DFT results

Within HSE06, C16H10O2S (space group #2) is found to have a calculated energy gap of 2.34 eV. Within r2SCAN, Cu4MgSc5 (space group #123) is found to have a bulk modulus K of 78 GPa.